DFT results

PuB₂C [R3̄m], +4.5% biaxial strain in the (10-10) plane / r2SCAN / density of states within about 0.4 eV of the Fermi level 0.659 states/eV per atom / spin polarisation near the Fermi level 66.24 % / largest spin moment on one atom 4.482 μB
Li₄UO₅ [I4/m], +2.25% biaxial strain in the (001) plane, other dimensions held / r2SCAN (remark: without LO-TO splitting) / highest zone-center phonon 706 cm⁻¹
Hf₃Au₅ [P4/mmm], on the lattice of Ti3Au5 / r2SCAN / density of states within about 0.2 eV of the Fermi level 0.467 states/eV per atom
Ti₃Mo₂C₂N₃ [R3m], at 16 GPa / r2SCAN / lattice constant a 2.972 Å / lattice constant c 37.22 Å / density 7.025 g/cm³ / mean distance to the nearest neighbour 2.092 Å